Calculated properties

LuSi2TaO8 (I-4m2), neutral O vacancy (site 1 of 2), 36-atom cell, from the pure elements / DFT-PBEsol / ΔE$_{f}$ 5.7 eV
Mo3S3I (R-3), neutral S interstitial, 28-atom cell, from the pure elements / MACE-MPA-0 (machine-learned potential) / ΔE$_{f}$ 1.1 eV
Zr2Ti2Se5Te3 (P1), neutral Zr vacancy (next to 4 Se and 2 Te), 36-atom cell, from the pure elements / mBEEF (remark: doubtful: it includes the strain energy of another functional's geometry) / ΔE$_{f}$ 5.3 eV
Ga$_{8}$PAs$_{4}$Sb$_{3}$ (Cm, monoclinic), neutral vacancy on the As sublattice ($\mathrm{V_{As}}$) (site 4 of 4), 32-atom cell, from the pure elements / DFT-r2SCAN / ΔE$_{f}$ 3.2 eV
Ca5Bi3 (P63/mcm), neutral Ca-on-Bi antisite, 32-atom cell, Ca-rich / DFT-HSE06 (remark: doubtful: it includes the strain energy of another functional's geometry) / ΔE$_{f}$ 1.4 eV
Be2Zn3SSe4 (I-4m2), neutral Be interstitial, 50-atom cell, from the pure elements / DFT-r2SCAN / ΔE$_{f}$ 3.5 eV
Hf$_{5}$TaC$_{4}$N$_{2}$ (P-3m1, trigonal), neutral vacancy on the Hf sublattice ($\mathrm{V_{Hf}}$) (site 3 of 3), 36-atom cell, from the pure elements / SevenNet-0 (machine-learned potential) / ΔE$_{f}$ 4.0 eV
Ba$_{6}$SSe$_{3}$Te$_{2}$ (C2/m, monoclinic), neutral Ba interstitial ($\mathrm{Ba_{i}}$), 36-atom cell, from the pure elements / DFT-HSE06 (remark: doubtful: it includes the strain energy of another functional's geometry) / ΔE$_{f}$ 2.8 eV